| Crystal | Symmetry | Case | Method | Remark | Result |
|---|---|---|---|---|---|
| LiCa2AgCl6 | R3 | +2% biaxial strain in the (0001) plane, other dimensions held | HSE06 hybrid DFT | - | calculated band-gap energy 5.23 eV |
| MgPd4O8 | R-3m, no. 166 | +2.4% [11-20]/[1-100] shear strain | HSE03+SOC | doubtful | calculated lowest direct band-gap energy E_dir 0.911 eV |
| LiSr2AgP2 | P-6m2, no. 187 | - | SOGGA11 | - | ΔEf -0.99 eV/atom |
| Rb2MgMnF6 | Fm-3m, no. 225 | ↑↓↑↓ spin stacking of (111) planes | r2SCAN meta-GGA | - | maximum site-projected spin moment 4.617 Bohr magnetons; energy difference ΔE with respect to the ferromagnetically initialised state -0.65 meV per Mn atom |
| CuTiS3 | P21/m, no. 11 | - | HSE06 hybrid DFT | - | calculated band-gap energy 0.00 eV |
| MgRuIn | Amm2, no. 38 | biaxial ε∥ = -3.6%, (001) plane | r2SCAN meta-GGA | - | lattice parameter a 4.256 Å; lattice constant b 3.239 Å; unit-cell parameter c 14.17 Å; crystallographic density Dx 8.167 g/cc; mean nearest-neighbor separation 2.723 Å; distance from indium to the closest atom in its first coordination shell 2.699 Å |
| Sc5Ir4Ga | P4/mmm | - | PET-OMat-S (machine-learned potential) | without LO-TO splitting | ω_max(Γ) 325 cm-1 |
| Sr2FeZnO6 | Fm-3m, no. 225 | - | GGA-PBEsol | - | calculated band-gap energy 0.00 eV |